{"compound": "VSn2O6", "space_group": "No. 12", "method": "LDA+U", "remark": "doubtful: it includes the strain energy of another functional's geometry", "energy of mixing from SnO2 and VO2 in the C2/m structure [meV/atom]": 8.203}